DFT results

HSE06 hybrid DFT run on Ni6SiS2 in I4mm finished: calculated energy band gap = 0.00 eV
rVV10 run on SnMnSe4 in C2/m, No. 12, sheet, layer number N = 1 finished: energy of cleavage = 0.41 J/m2
OFR2 run on Ga2Hf5Sb in Fmmm, No. 69, point defect Sn_Sb, 1/4 substitution (remark: doubtful: it includes the strain energy of another functional's geometry) finished: substitution energy E_sub = 0.52 eV
HSE06 hybrid DFT run on Hf2ZrSiC4 in P3m1, neutral Hf vacancy (site 2 of 2), 32-atom cell finished: calculated largest energy gap near the Fermi level = 0.728 eV, calculated gap between the highest occupied and lowest unoccupied levels = 0.362 eV